Relaxed structures from a DFT study of the aqueous cleavage of the In-As bond of In(OH)2(H2O)-AsH2 (a cluster model of InAs) by OH⁻; no further explicit waters, hydrolysis

They can include metastable forms and fragments. Learned potentials proposed many of the starting structures.

The reactants' complex (1 As, 7 H, 1 In and 4 O atoms, charge -1, singlet), relaxed in B3LYP-D4 in a continuum of water:
13
pbc="F F F"
O -0.697 -1.614 1.846
In -0.444 -0.523 0.065
O -0.44 1.377 1.021
O 2.298 1.449 1.098
As -1.986 -0.928 -2.001
O 1.641 -0.848 -0.245
H -0.798 -2.555 1.639
H -0.84 2.033 0.43
H 1.326 1.626 1.164
H 2.278 0.604 0.582
H -2.976 0.146 -1.553
H -1.194 0.064 -2.852
H 1.831 -0.829 -1.195

The products' complex (1 As, 7 H, 1 In and 4 O atoms, charge -1, singlet), relaxed in B3LYP-D4 in a continuum of water:
13
pbc="F F F"
O 0.498 1.928 1.158
In 1.099 -0.039 0.837
O -0.424 -1.416 1.189
O 2.607 -0.45 2.21
As -1.568 0.255 -2.017
O 1.905 -0.145 -1.077
H -0.054 1.968 1.954
H -1.088 -1.334 0.487
H 1.173 -0.031 -1.706
H 2.873 -1.378 2.124
H -2.796 0.626 -2.843
H -2.029 1.055 -0.806
H -2.195 -1.04 -1.509

An intermediate (1 As, 7 H, 1 In and 4 O atoms, charge -1, singlet), relaxed in B3LYP-D4 in a continuum of water:
13
pbc="F F F"
O 1.637 -0.983 0.417
In -0.239 -1.117 -0.41
O -1.293 -2.832 0.015
O -0.442 -0.587 -2.388
As 0.998 2.777 0.902
O -1.26 0.51 0.692
H 1.762 -0.049 0.664
H -1.076 -3.125 0.914
H -1.094 -1.17 -2.806
H -2.02 0.881 0.208
H 1.528 2.53 -0.516
H 2.074 1.872 1.518
H -0.574 1.292 0.79
